{"formula": "uncovered W(110) vs. NH₂/NH-terminated amorphous Si₃N₄ (4.3 and 4.3 per nm² respectively)", "case": "initial uptake of MoCl5 after the inhibitor 1,3-diisopropylimidazol-2-ylidene (100 Pa; a full layer wherever it stays), precursor at 10 Pa", "xc": "transition-state theory on optB88-vdW//r2SCAN+rVV10 (no better than guessing on published processes)", "remark": "r2SCAN+rVV10 missed its lab check on sticking probabilities; first steps on ideal surfaces, not a film's selectivity; one patch of a glass that a learned potential made; the slab has a lower form; this approach missed its lab check on selectivity; uptake on Si3N4 may be too high; uptake on W(110) may be too high", "log10 of the W(110)/Si₃N₄ uptake rate ratio at 250 °C": 0.0, "log10 of the W(110)/Si₃N₄ uptake rate ratio at 400 °C": 0.0, "log10 of the W(110)/Si₃N₄ uptake rate ratio at 550 °C": 0.4}